Calculated properties

HSE06 on r2SCAN geometries gives a Zn atom (bonded to 4 O at 1.89 to 2.16 Å) in amorphous InGaZnO4 (cooled at 270 K/ps) (defect-free, quenched sample 4) (remark: such values missed their lab check; a learned potential made the glass) a C_Q(⁶⁷Zn) of 40.3 MHz.
HSE06 on r2SCAN geometries predicts that a Zn atom (bonded to 4 O; 3.96 Å from the defect) at interstitial H (charge -1; as H on metal; nearest metals Ga at 1.5 Å, In at 2.3 Å, Zn at 2.5 Å, Zn at 2.5 Å and Zn at 3.1 Å) in a-In–Ga–Zn–O with cation ratio In:Ga:Zn = 1:1:4 (remark: such values missed their lab check; a learned potential made the glass; usually not the lowest form at this charge; includes a lasting rearrangement of the glass) has a C_Q(⁶⁷Zn) of 16.5 MHz.
LAK on r2SCAN geometries gives a Zn atom (bonded to 4 O; 2.80 Å from the defect) at interstitial H (charge +1; as a hydroxyl; nearest metals Zn at 2.4 Å, Zn at 2.5 Å, Ga at 2.6 Å, In at 2.7 Å and In at 2.8 Å) in a-In–Ga–Zn–O with cation ratio In:Ga:Zn = 4:2:3 (remark: such values missed their lab check; a learned potential made the glass) a C_Q(⁶⁷Zn) of 13.7 MHz.
HSE06 on r2SCAN geometries predicts that a Zn atom (bonded to 5 O; 3.14 Å from the defect) at an O vacancy holding two H (charge +2; as one H on metal and a hydroxyl; the missing O was bonded to 2 In and 2 Zn; nearest metals In at 2.0 Å, Zn at 2.2 Å, In at 2.4 Å, Zn at 2.7 Å and Zn at 3.1 Å) in amorphous In-Ga-Zn oxide (In:Ga:Zn = 3:1:1) (remark: such values missed their lab check; a learned potential made the glass) has a C_Q(⁶⁷Zn) of -27.4 MHz.
HSE06 on r2SCAN geometries gives a Zn atom (bonded to 4 O; 2.66 Å from the defect) at interstitial H (charge +1; as a hydroxyl; nearest metals Ga at 2.3 Å, Zn at 2.7 Å, In at 2.7 Å, Ga at 2.9 Å and In at 2.9 Å) in a-In–Ga–Zn–O with cation ratio In:Ga:Zn = 1:3:2 (remark: such values missed their lab check; a learned potential made the glass) a C_Q(⁶⁷Zn) of -21.1 MHz.
r2SCAN gives a Zn atom (bonded to 5 O; 3.87 Å from the defect) at an O vacancy holding two H (charge 0; as two H on metals; the missing O was bonded to 4 Zn; nearest metals Zn at 1.7 Å, Zn at 1.8 Å, Zn at 2.8 Å, Zn at 2.9 Å and Zn at 3.7 Å) in amorphous Ga-Zn mixed oxide with a molar Ga-to-Zn ratio of 1:5 (remark: such values missed their lab check; a learned potential made the glass; the sign means little, as η is near 1) a C_Q(⁶⁷Zn) of -16.8 MHz and an asymmetry parameter of the nuclear quadrupole interaction of 0.99.
HSE06 on r2SCAN geometries gives a Zn atom (bonded to 4 O at 1.91 to 2.10 Å) in a-In–Ga–Zn–O with cation ratio In:Ga:Zn = 5:1:6 (melt-quench model no. 1, without defects) (remark: such values missed their lab check; a learned potential made the glass) a C_Q(⁶⁷Zn) of 23.0 MHz.
LAK on r2SCAN geometries predicts that a Zn atom (bonded to 4 O; 2.75 Å from the defect) at interstitial H (charge +1; as a hydroxyl; nearest metals Zn at 2.3 Å, Zn at 2.5 Å, In at 2.7 Å, Zn at 2.7 Å and In at 2.9 Å) in amorphous In-Zn mixed oxide with a molar In-to-Zn ratio of 1:1 (remark: such values missed their lab check; a learned potential made the glass; includes a lasting rearrangement of the glass) has a C_Q(⁶⁷Zn) of -22.1 MHz.
r2SCAN predicts that a Zn atom (bonded to 4 O; 2.29 Å from the defect) at an O vacancy holding two H (charge 0; as two H on metals; the missing O was bonded to 4 In; nearest metals In at 2.3 Å, In at 2.6 Å, In at 2.6 Å, In at 2.8 Å and Zn at 3.0 Å) in amorphous In-Zn oxide (In:Zn = 1:2) (remark: such values missed their lab check; a learned potential made the glass; the sign means little, as η is near 1) has a C_Q(⁶⁷Zn) of -24.1 MHz and an asymmetry parameter of the nuclear quadrupole interaction of 0.99.
r2SCAN gives a Zn atom (bonded to 4 O; 3.44 Å from the defect) at an O vacancy holding one H (charge -1; as H on metal; the missing O was bonded to 1 Ga and 2 Zn; nearest metals Zn at 1.6 Å, Ga at 1.6 Å, Zn at 2.2 Å, Zn at 2.6 Å and In at 3.3 Å) in amorphous In-Ga-Zn oxide (In:Ga:Zn = 2:1:1) (remark: such values missed their lab check; a learned potential made the glass; the structure isn't a minimum in HSE06; it may ionize in a larger cell; metals trap two of the electrons, and in HSE06 such forms are almost never as stable as charge +1) a C_Q(⁶⁷Zn) of -10.4 MHz and an asymmetry parameter of the nuclear quadrupole interaction of 0.15.
r2SCAN gives a Zn atom (bonded to 4 O; to 5 O without the defect; 3.17 Å from the defect) at interstitial H (charge -1; as a hydroxyl; nearest metals Zn at 2.4 Å, Zn at 2.5 Å, Zn at 2.5 Å, Zn at 2.6 Å and Zn at 2.7 Å) in amorphous In-Zn mixed oxide with a molar In-to-Zn ratio of 1:5 (remark: such values missed their lab check; a learned potential made the glass; metals trap two of the electrons, and in HSE06 such forms are almost never as stable as charge +1; includes a lasting rearrangement of the glass) a C_Q(⁶⁷Zn) of 18.7 MHz and an asymmetry parameter of the nuclear quadrupole interaction of 0.76.
LAK on r2SCAN geometries gives a Zn atom (bonded to 4 O; 3.49 Å from the defect) at an O vacancy (charge +2; the missing O was bonded to 1 Ga and 3 Zn; nearest metals Ga at 2.1 Å, Zn at 2.2 Å, Zn at 2.3 Å, Zn at 2.7 Å and Zn at 3.2 Å) in amorphous In-Ga-Zn oxide (In:Ga:Zn = 2:1:2) (remark: such values missed their lab check; a learned potential made the glass; includes a lasting rearrangement of the glass) a C_Q(⁶⁷Zn) of -17.8 MHz.
HSE06 on r2SCAN geometries gives a Zn atom (bonded to 4 O; 3.19 Å from the defect) at interstitial H (charge -1; as H on metal; nearest metals Zn at 1.7 Å, In at 1.9 Å, Zn at 2.3 Å, Zn at 2.9 Å and Ga at 3.1 Å) in a-In–Ga–Zn–O with cation ratio In:Ga:Zn = 1:1:2 (remark: such values missed their lab check; a learned potential made the glass; usually not the lowest form at this charge; includes a lasting rearrangement of the glass) a C_Q(⁶⁷Zn) of 26.1 MHz.
LAK on r2SCAN geometries predicts that a Zn atom (bonded to 4 O; to 5 O without the defect; 3.86 Å from the defect) at interstitial H (charge -1; as H on metal; nearest metals Ga at 1.5 Å, Ga at 1.9 Å, Ga at 3.1 Å, Ga at 3.6 Å and In at 3.8 Å) in a-In–Ga–Zn–O with cation ratio In:Ga:Zn = 2:3:1 (remark: such values missed their lab check; a learned potential made the glass; usually not the lowest form at this charge; includes a lasting rearrangement of the glass) has a C_Q(⁶⁷Zn) of -26.1 MHz.
HSE06 on r2SCAN geometries gives a Zn atom (bonded to 4 O; 3.54 Å from the defect) at an O vacancy holding one H (charge -1; as H on metal; the missing O was bonded to 1 Ga and 2 Zn; nearest metals In at 1.6 Å, In at 1.8 Å, Zn at 1.9 Å, Zn at 3.5 Å and In at 3.6 Å) in amorphous In-Ga-Zn oxide (In:Ga:Zn = 5:1:3) (remark: such values missed their lab check; a learned potential made the glass; it may ionize in a larger cell; metals trap two of the electrons, and in HSE06 such forms are almost never as stable as charge +1) a C_Q(⁶⁷Zn) of 28.5 MHz.
r2SCAN gives a Zn atom (bonded to 4 O; 3.05 Å from the defect) at an O vacancy holding one H (charge -1; as H on metal; the missing O was bonded to 1 Ga and 3 Zn; nearest metals Ga at 1.7 Å, Zn at 2.0 Å, Zn at 2.7 Å, Zn at 3.1 Å and Zn at 3.2 Å) in a-In–Ga–Zn–O with cation ratio In:Ga:Zn = 1:3:6 (remark: such values missed their lab check; a learned potential made the glass; it may ionize in a larger cell; metals trap two of the electrons, and in HSE06 such forms are almost never as stable as charge +1) a C_Q(⁶⁷Zn) of 24.6 MHz and an asymmetry parameter of the nuclear quadrupole interaction of 0.67.
LAK on r2SCAN geometries gives a Zn atom (bonded to 4 O at 1.91 to 2.13 Å) in a-In–Ga–Zn–O with cation ratio In:Ga:Zn = 2:2:1 (melt-quench model no. 5, without defects) (remark: such values missed their lab check; a learned potential made the glass) a C_Q(⁶⁷Zn) of -20.8 MHz.
LAK on r2SCAN geometries gives a Zn atom (bonded to 4 O; 3.92 Å from the defect) at interstitial H (charge -1; as H on metal; nearest metals Ga at 1.5 Å, Zn at 2.2 Å, Zn at 2.3 Å, Zn at 2.9 Å and Zn at 3.4 Å) in amorphous Ga-Zn mixed oxide with a molar Ga-to-Zn ratio of 1:2 (remark: such values missed their lab check; a learned potential made the glass; usually not the lowest form at this charge) a C_Q(⁶⁷Zn) of -12.7 MHz.
LAK on r2SCAN geometries gives a Zn atom (bonded to 5 O; 2.89 Å from the defect) at interstitial H (charge +1; as a hydroxyl; nearest metals In at 2.4 Å, Zn at 2.5 Å, In at 2.6 Å, Zn at 2.9 Å and In at 3.2 Å) in amorphous In-Zn mixed oxide with a molar In-to-Zn ratio of 5:1 (remark: such values missed their lab check; a learned potential made the glass) a C_Q(⁶⁷Zn) of 16.8 MHz.
HSE06 on r2SCAN geometries gives a Zn atom (bonded to 6 O at 1.98 to 2.38 Å) in a-In–Ga–Zn–O with cation ratio In:Ga:Zn = 2:1:3 (melt-quench model no. 2, without defects) (remark: such values missed their lab check; a learned potential made the glass) a C_Q(⁶⁷Zn) of 19.2 MHz.
r2SCAN gives a Zn atom (bonded to 5 O; to 4 O without the defect; 3.73 Å from the defect) at interstitial H (charge -1; as H on metal; nearest metals Ga at 1.7 Å, Zn at 1.7 Å, Ga at 2.5 Å, Zn at 2.7 Å and Ga at 3.0 Å) in a-In–Ga–Zn–O with cation ratio In:Ga:Zn = 1:2:1 (remark: such values missed their lab check; a learned potential made the glass; usually not the lowest form at this charge; includes a lasting rearrangement of the glass) a C_Q(⁶⁷Zn) of 24.1 MHz and an asymmetry parameter of the nuclear quadrupole interaction of 0.60.